DFT results

With TASK, we obtain for the nitrogen vacancy with an added oxygen atom near the interface of HfO2 deposited on GaN(0001) (1.5 Å inside GaN from interface 1, HfO2/GaN on the (0001) Ga face) (remark: one site in one model; shallow levels aren't counted; its depth differs with its charge) a charge state with minimum formation energy at the GaN VBM of 1 e and a stable charge state at the CBM of GaN of -1 e.

With HISS, we obtain for an N dangling bond (backed by three Ga) with S in place of the N near the interface of Si3N4 on the polar faces of GaN (1.0 Å into the GaN from interface 2, the N face, (000-1), of GaN against Si3N4) (remark: one site in one model; shallow levels aren't counted; the carrier is trapped on other atoms nearby) a charge state with minimum formation energy at the GaN VBM of 1 e and a stable charge state at the CBM of GaN of 0.00 e.

Calculations on a Ga vacancy holding 2 added H near the Al2O3-on-GaN(0001) interface (3.4 Å inside GaN from interface 1, Al2O3/GaN on the (0001) Ga face) with HISS (remark: one site in one model; shallow levels aren't counted; includes a wider rearrangement of the stack) yield a charge state with minimum formation energy at the GaN VBM of 5 e and a stable charge state at the CBM of GaN of -1 e.

With HSE06, we obtain for an N vacancy near the interface of SiO2 on polar GaN surfaces (d = 3.2 Å from interface 2 into GaN, (000-1) N-face of GaN abutting SiO2, NN: 4 Ga) (remark: one site in one model; shallow levels aren't counted) a charge state with minimum formation energy at the GaN VBM of 3 e and a stable charge state at the CBM of GaN of -1 e.

With HSE06, we obtain for interstitial H near the interface of pseudomorphic Al0.5Ga0.5N on GaN(0001) (6.3 Å into the Al0.5Ga0.5N from interface 1, the Ga face, (0001), of GaN against Al0.5Ga0.5N, bonded to 1 Ga + 1 N at charge +1, bonded to 2 Al + 1 Ga at charge -1) (remark: one site in one model; shallow levels aren't counted; its depth differs with its charge) a charge state with minimum formation energy at the GaN VBM of 1 e and a stable charge state at the CBM of GaN of -1 e.